At the PBEsol level, C11b MoSi2 with Co substituted on Si sites at the (114)[1-10] symmetric tilt grain boundary (solute coverage of one atom per 0.81 nm²) (remark: not checked against measurements) shows a segregation energy from a substitutional site in bulk MoSi2 (negative if bound) (most stable site) of -3.15 eV.